{"formula": "VO(SO4) (vanadium oxysulfate)", "sg": "P4/n", "xc": "PBE", "max. atomic moment [Bohr magnetons]": 0.65, "J_s [T]": 0.12, "energy change from FM to the most stable non-FM ordering [meV per magnetic atom]": 0.0}